Q: What does r2SCAN+rVV10 give for an unsupported (100) nanosheet comprising 8 cationic layers of t-Hf$_{0.5}$Zr$_{0.5}$O$_2$ (P42/nmc) (indexed on a 3.6 × 3.6 × 5.2 Å cell, Hf and Zr in alternate planes, with 1 HCl taken up on each face per 37 Å² cell) (remark: not checked against measurements)?
A: The mean nearest-neighbor cation–anion distance in cation layer 1 from the surface (two-face average) is 2.129 angstrom, the mean nearest-neighbor cation–anion distance in cation layer 2 from the surface (two-face average) is 2.162 angstrom, the mean nearest-neighbor cation–anion distance in cation layer 3 from the surface (two-face average) is 2.142 angstrom and the mean nearest-neighbor cation–anion distance in cation layer 4 from the surface (two-face average) is 2.151 angstrom.